DFT results

According to EV93, Co2RuPd (P21/m) has a calculated band gap of 0.00 eV.

According to DFT-HSE06, Fe3CoMn2 (C2/m, No. 12) (biaxially strained by +0.8% in the (001) plane) has a calculated band gap of 0.00 eV.

According to DFT-PBEsol, CoFe8Pt3 (P2/m, No. 10) has a calculated band gap of 0.00 eV.

At the sX-LDA level, C10H8Br2Cl2N2Pd (P-1, No. 2) shows a calculated band gap of 3.79 eV.